DFT results

Within PET-MAD-S 1.6 (machine-learned potential), RbGaCuAs₂ (#115) is found to have a ΔEf of -0.27 eV atom⁻¹. Pb₂Cd₂SeTe₃ (#47) was studied in DFT-PBEsol, where its ΔEf equals -0.33 eV atom⁻¹.